First-principles data

We ran r2SCAN+rVV10 on the (110) face of TiNb2 (P21/m, No. 11) and found that its vacuum work function is 4.34 eV.
We ran r2SCAN meta-GGA on the (100) face of Ac2O3 (Pnma, No. 62) and found that its ionization potential (IP) is 4.84 eV.
When NaZnGa3As2Se2 (P3m1, No. 156) is calculated with r2SCAN meta-GGA, the cell volume per atom is 23.1 Å³ per atom.
When GaGeAs (Pmn21, No. 31) is calculated with r2SCAN+rVV10, the density is 5.32 g/cc, the E_compound − E_competing phases is 26 meV per atom and the cohesive energy (E_coh) is 3.65 eV atom⁻¹.
When Ag3Cd3Ga11Te20 (R3, No. 146) (temperature: 300) is calculated with r2SCAN+rVV10, the lattice thermal conductivity along [001] at 300 K obtained by solving the BTE with r2SCAN force constants is 0.24 W/mK.
We ran r2SCAN meta-GGA on Hf2Be2C3 (R-3m, No. 166) and found that its net magnetization is 0.00 μ_B/atom.
We ran r2SCAN meta-GGA on the (102) face of Zr5Zn4 (I4/mmm, No. 139) and found that its surface formation energy is 1.96 J/m2.
When Al2BiSb (R3m, No. 160) is calculated with r2SCAN+rVV10, the bulk modulus K is 52 GPa.
When KSrBi2O6 (I-42m, No. 121) is calculated with r2SCAN meta-GGA, the energy width ΔE of the transparent range above the lowest plasmon resonance is 0.38 eV, the width of the photon-energy range with indefinite permittivity is 0.05 eV, the chroma √(a*² + b*²) is 7, the L* is 44, the a* (redness/greenness) is -5 and the CIELAB b* is -4.
When HgZn3Sb8 (P21, No. 4) is calculated with r2SCAN+rVV10, the bulk modulus K is 46 GPa.
We ran r2SCAN+DMFT at 600 K with no U on the anions on HfTi3N5 (C2/m, No. 12) and found that its DMFT optical conductivity integrated up to 0.5 eV, normalized to the band-structure value is 94 %, its DMFT luminous transmittance of a 10 nm thick metallic film is 58 %, its DMFT solar absorptance of a flat surface is 67 %, its DMFT absorption coefficient at 5000 nm is 25.0 per μm, its reflectance at a wavelength of 5000 nm from dynamical mean-field theory is 80 % and its energy gap of the paramagnetic phase in the DMFT optical-response calculation is 0.0 eV.
When CsInSb4 (C2, No. 5) is calculated with r2SCAN+rVV10, the bulk modulus K is 16 GPa.
We ran PBE0 on SrAl4SnTe8 (C2) and found that its calculated lowest direct bandgap is 3.01 eV, its calculated band gap including spin-orbit coupling is 2.49 eV and its density is 4.83 g/cc.
We ran r2SCAN meta-GGA on GdY3O6 (Ia-3) and found that its shear modulus μ is 64 GPa and its Young's modulus E is 169 GPa.
When Sc3Ga4O10 (R-3m, No. 166) is calculated with a learned potential, on a structure that the potential relaxed and DFT didn't, the MLIP-relaxed volume (no DFT relaxation) is 11.45 Å³ per atom, the MLIP formation energy (MLIP-relaxed structure, no DFT relaxation) is -2.877 eV atom⁻¹ and the energy relative to competing phases from a machine-learning potential, on a geometry optimized with the potential but not with DFT is 103 meV per atom.
When CaCu7O8 (P42/m, No. 84) is calculated with r2SCAN+U, the E_f is -1.07 eV atom⁻¹.